Computed values

lanthanum silicide (La3Si4) (Immm, no. 71) | PBEsol | formation energy from the elements -0.8 eV atom⁻¹
tin tungsten oxide (SnWO4) (Pnma, no. 62) | r2SCAN+rVV10 | formation energy from the elements -2.0 eV atom⁻¹ [experiment: SnWO4 (phase not stated): formation enthalpy = -1163 kJ/mol (298 K)]
InSCl (R3m, no. 160) | r2SCAN+rVV10 | formation energy from the elements -1.1 eV atom⁻¹
In2SbTe (P4/mmm, no. 123) | r²SCAN | formation energy from the elements -0.2 eV atom⁻¹
strontium beryllium oxide (SrBeO2) (R-3c, no. 167) | PBE0 | formation energy from the elements -2.8 eV atom⁻¹
CaFe2O4-type BaLa2O4 | HSE06 | formation energy from the elements -3.2 eV atom⁻¹
lutetium bromide (LuBr3) (R-3, no. 148) | HSE06+D3 | formation energy from the elements -2.0 eV atom⁻¹
Ca3Cd2 (P4/mbm) | r²SCAN | formation energy from the elements -0.3 eV atom⁻¹
BiPaO4 (P4/mmm) | r²SCAN | formation energy from the elements -2.8 eV atom⁻¹
cesium thallium iridium bromide (Cs2TlIrBr6) (Fm-3m, no. 225) | r²SCAN | formation energy from the elements -1.2 eV atom⁻¹
zinc aluminum arsenide (ZnAl2As4) (P21, no. 4) | r²SCAN | formation energy from the elements -0.4 eV atom⁻¹
HfOF2 (P3121) | r²SCAN | formation energy from the elements -3.9 eV atom⁻¹
AsOBr (P21/c, no. 14) | r2SCAN+D4 | formation energy from the elements -0.9 eV atom⁻¹
intermetallic Ca2MgPt3 (R-3m, no. 166) | r²SCAN | formation energy from the elements -1.0 eV atom⁻¹
rubidium telluride (Rb2Te2) (Pbam, no. 55) | r2SCAN+rVV10 | formation energy from the elements -1.0 eV atom⁻¹
Sn2P2BrCl (P21, no. 4) | r2SCAN+rVV10 | formation energy from the elements -0.5 eV atom⁻¹